First-principles data

| Formula | Symmetry | Method | Result |
|---|---|---|---|
| Sn2SCl2 | Pnma | r2SCAN meta-GGA | ρ 3.97 g/cm^3; formation energy with respect to competing phases 22 meV per atom; cohesive energy Ec 3.27 eV atom⁻¹ |
| Cu3HoI6 | Pmn21 | r2SCAN meta-GGA | ρ 5.42 g/cm^3; formation energy with respect to competing phases 28 meV per atom |